Computed values

crystal	space group	case	measured	functional	result
8H-ZnS	P63mc	+1.6% biaxial strain in the (11-20) plane, other dimensions held	unstrained ZnS (8H, P63mc): band gap = 3.83 eV	GGA-PBEsol	calculated minimum direct band gap 1.911 eV
Al₂SSeTe	Cm	with the lattice vectors of Ga₂SSeTe	-	r²SCAN	calculated minimum direct band gap 1.690 eV
InB<sub>4</sub>NAs<sub>4</sub>	R3m, rhombohedral	-	-	B1WC	calculated minimum direct band gap 1.066 eV
LiSi<sub>2</sub>P<sub>3</sub>	Imm2, orthorhombic	strained +1.5% in shear between [001] and [100]	-	HSE	calculated minimum direct band gap 0.770 eV; E(ε) − E(0) 0.653 meV per atom; shearing stress (τ) 0.722 GPa
Cd<sub>4</sub>SSe<sub>2</sub>Te	P-4m2, tetragonal	-	-	HSE	calculated minimum direct band gap 1.399 eV
HfSiO4	I41/amd	at 10 GPa	-	HSE	calculated minimum direct band gap 7.390 eV
MgCdSSe	P3m1, trigonal	P = 6 GPa	-	HSE06@PBE	calculated minimum direct band gap 2.986 eV
Zn₃SSeTe	Cm, No. 8	[001], [010] shear strain component = +1.12%	-	HSE	calculated minimum direct band gap 2.128 eV